DFT results

CaRu₂As₂ in I4/mmm by r2SCAN+rVV10 => atomic volume 17.9 Å^3/atom
PdPtTe in P4/nmm by r2SCAN+rVV10 => E_f -0.09 eV per atom
Tl₂MgSnTe₄ in I4̄2m, wavelength: 530, thickness: 500, diameter: 5, bias: 0, gap: HSE06, bands: semilocal by HSE06, with r2SCAN's spin-orbit correction => calculated photodiode band gap 0.82 eV
matlockite-type barium fluorobromide by DFT (r2SCAN) => crystallographic density D_x 5.13 g cm⁻³, E_compound − E_competing phases -66 meV atom⁻¹, crystal binding energy relative to isolated atoms 4.86 eV per atom [experiment: density 4.96 g/cm³ (tetragonal)]
magnesium hafnate in R3̄, temperature: 300 by DFT (r2SCAN) => largest principal value of the r2SCAN BTE lattice thermal conductivity tensor at 300 K 9.49 W/(m·K), average lattice thermal conductivity κ_L at 300 K without isotope scattering (Boltzmann transport equation, r2SCAN) 9.43 W/(m·K), proportion of heat-carrying phonon scattering due to four-phonon interactions in an r2SCAN BTE calculation at 300 K 5.0 %, phonon mean free path at 50% cumulative lattice thermal conductivity at 300 K (BTE, r2SCAN) 86.3 nm, a-axis lattice thermal conductivity at 300 K (r2SCAN, phonon BTE) 9.31 W/(m·K), κ_ph(300 K) parallel to b from the Peierls–Boltzmann equation at the r²SCAN level 9.31 W/(m·K)
(032)-oriented Hg₅Pb surface in Pmmn by DFT-PBEsol => work function φ 4.29 eV
Hg₂SnSe₄ in I4̄ by r2SCAN+rVV10 => a-axis lattice thermal conductivity at 300 K (r2SCAN, phonon BTE) 1.07 W/(m·K), κ_ph(300 K) parallel to b from the Peierls–Boltzmann equation at the r²SCAN level 1.07 W/(m·K), lattice thermal conductivity along the c axis at 300 K (BTE, r2SCAN) 0.77 W/(m·K), phonon mean free path at 50% cumulative lattice thermal conductivity at 300 K (BTE, r2SCAN) 41.5 nm, average lattice thermal conductivity κ_L at 300 K without isotope scattering (Boltzmann transport equation, r2SCAN) 0.99 W/(m·K), proportion of heat-carrying phonon scattering due to four-phonon interactions in an r2SCAN BTE calculation at 300 K 22.0 %
(101̄1)-oriented Sc₂BiP surface in P6₃/mmc by r2SCAN+rVV10 => surface energy 1.17 J m-2
Tb₅Ga₂Bi₂ in Cmce by DFT-PBEsol => E_f -0.76 eV per atom
GaGeO₃ in P3̄1m by Boltzmann equation in r2SCAN => ratio of coherence conductivity κ_c to total lattice thermal conductivity κ_L at 600 K (BTE with the r2SCAN functional) 4.00 %, lattice thermal conductivity anisotropy ratio κ_max/κ_min at 600 K (BTE, r2SCAN) 1.50, 600 K lattice thermal conductivity (LTC) in the lowest-κ direction from r2SCAN Boltzmann transport calculations 8.73 W/(m·K), mean relative phonon linewidth at 600 K (BTE, r2SCAN) 3.00 %, κ_l,avg at T = 600 K (r²SCAN) 11.64 W/(m·K)
Na₅YO₄ in Pbca, temperature: 300 by Boltzmann equation in r2SCAN => average lattice thermal conductivity at 300 K from the Boltzmann transport equation with r2SCAN 2.42 W/(m·K), 300 K lattice thermal conductivity (LTC) in the lowest-κ direction from r2SCAN Boltzmann transport calculations 2.29 W/(m·K), lattice thermal conductivity anisotropy ratio κ_max/κ_min at 300 K (BTE, r2SCAN) 1.10, r2SCAN average phonon linewidth-to-frequency ratio at 300 K 3.6 %, ratio of coherence conductivity κ_c to total lattice thermal conductivity κ_L at 300 K (BTE with the r2SCAN functional) 25.66 %
Ag₆InF₁₂ in R3̄ by hybrid DFT (HSE06) => calculated E_gap 0.34 eV